Computed values

| Crystal | Functional | Remark | Thermodynamic threshold (T = 0 K) [eV] |
|---|---|---|---|
| gas-phase ion-pair formation e⁻ + Se(NEtMe)(OH) → Se(NEtMe)⁺ + OH⁻ + e⁻ | B2GP-PLYP-D3(BJ)//ωB97X-D3(BJ) | not checked against measurements | 8.29 |
| the gas-phase dissociative electron attachment e⁻ + InFI → InI⁻ + F | ωB97M-V//ωB97X-D3(BJ) | not checked against measurements | 2.22 |
| gas-phase dissociative ionization e⁻ + PH(NHMe)2 → P(NHMe)2⁺ + H + 2 e⁻ | PBE0-D3(BJ)//ωB97X-D3(BJ) | not checked against measurements | 8.77 |
| gas-phase dissociative ionization e⁻ + SnMe2I2 → SnMeI2⁺ + CH3 + 2 e⁻ | B2GP-PLYP-D3(BJ)//ωB97X-D3(BJ) | not checked against measurements | 9.92 |